According to transition-state theory on optB88-vdW//r2SCAN+rVV10, the reaction O-[C3H9Si]* + Ru(EtCp)2 → O-Ru(EtCp)* + [C3H9Si]EtCp (Ru(EtCp)2 = bis(ethylcyclopentadienyl)ruthenium) at a full inhibitor layer of (dimethylamino)trimethylsilane (bound by SiMe3(NMe2) + H* → SiC3H9* + C2H7N; 3.1 per nm²) on hydroxylated m-HfO<sub>2</sub>(-111) (2.3 terminal OH/nm², 2.3 bridging OH/nm²) (1.31 nm² cell, gas at 10 Pa) (remark: not checked against measurements; crowded by its periodic images; from a constrained structure, not a true saddle; with estimated vibrations) has a Arrhenius activation energy of the reaction from the adsorbed state (250 °C) of 5.91 eV and a log10 of the rate constant of the reaction from the adsorbed state in s⁻¹ (250 °C) of -43.8. According to transition-state theory on HSE06-D3(BJ)//r2SCAN+rVV10, the reaction O-[C3H9Si]* + TiBr4 → O-TiBr3* + [C3H9Si]Br at a full inhibitor layer of (dimethylamino)trimethylsilane (bound by SiMe3(NMe2) + H* → SiC3H9* + C2H7N; 2.8 per nm²) on amorphous SiO2 with 4.1 OH per nm² (1.45 nm² cell, gas at 10 Pa) (remark: not checked against measurements; one patch of a glass that a learned potential made; the slab has a lower form; with estimated vibrations) has a Arrhenius activation energy of the reaction from the adsorbed state (400 °C) of 1.97 eV, a log10 of the rate constant of the reaction from the adsorbed state in s⁻¹ (400 °C) of -2.6, a log10 of the reverse rate constant in s⁻¹ (400 °C) of 1.0 and a log10 of the reaction probability per collision (400 °C) of -15.4.